We ran PET-OMAD-S (machine-learned potential) on ordered SnGe₁.₅Si₀.₅N₄ in Cm (+2.4% [001] uniaxial strain) and found that its volume is 10.9 Å^3/atom.
We ran HSEsol on Na₄TiP₂O₉ in Cmme (+2% [001] uniaxial strain) and found that its computed min. direct gap is 4.549 eV.
We ran DFT (PBE) on ZrTaSi₂ in Pmm2 and found that its enthalpy of formation is -0.36 eV atom⁻¹.
When Au₅Bi in R32 (+0.8% [1-100] uniaxial strain) is calculated with PBE+D3, the volume is 19.6 Å^3/atom.